| formula | case | method | remark | hole effective mass (harmonic mean over directions) [m_e] |
|---|---|---|---|---|
| 2H delafossite AgInO2 | -3% biaxial strain in the (0001) plane, other dimensions held | DFT (LDA) | doubtful: the gap is so narrow that the bands may be inverted | 1.054 |